DFT (r2SCAN) run on single Ag atom inserted into an amorphous SiN:H network with 20 at.% H, charge state +2, averaged over the lowest-energy site in each cell (remark: the glass is a bond-switching model; charge or spin leaves the guest in some cells; the guest binds to a flaw of the glass in some cells) finished: atoms-in-molecules (AIM) charge on Ag = 0.59 e, total magnetic moment = 1 Bohr magnetons
DFT (r2SCAN) run on HfC (space group Fm-3m), Ag migration by the interstitial mechanism finished: Q_Bader(Ag), lowest-energy state = -0.77 e, Ag magnetic moment in the lowest-energy configuration = 0 Bohr magnetons, relaxation volume in the lowest-energy state = 26.8 Å3, shortest Ag-C distance in the lowest-energy state = 2.50 Å, shortest Ag-Hf distance in the lowest-energy state = 2.55 Å
DFT (r2SCAN) run on amorphous In2O3 with one added Ag atom, charge state +2, averaged over the lowest-energy site in each cell (remark: a learned potential made the glass) finished: atoms-in-molecules (AIM) charge on Ag = 0.86 e, total magnetic moment = 1 Bohr magnetons